formula	system	functional	potential energy gained by the system at time 73.26 fs [eV]	potential energy gained by the system at time 89.57 fs [eV]	potential energy gained by the system at time 104.3 fs [eV]
rearranged form of bare monoclinic HfO2(001), then modified (O replaced by 2 Cl: 2.8 per nm²)	recoil ejection of Cl from the surface, kick along the outward normal to the Cl atom, which has 3 Cl-Hf bonds to the surface and lies 2.26 Å below the highest atom, 1.06 nm² cell at 0 K, one trajectory after a recoil of 7.568 eV	r2SCAN molecular dynamics	4.68	5.16	5.46